monoclinic Hf2CuPd (P2_1/m, no. 11), 4 + 4 superlattice by DFT-r2SCAN -> mean bond length at the Pd site for 14-fold coordination 3.011 Å, mean bond length at the Cu site for 14-fold coordination 2.938 Å